First-principles data

With SevenNet-l3i5 (machine-learned potential), we obtain for Li2O [P42/mnm, #136] a ΔHf of -1.8 eV atom⁻¹. Experiment gives Li2O (anti-fluorite, Fm-3m) a formation enthalpy of -142.6 kcal/mol, or -2.061 eV/atom (298 K).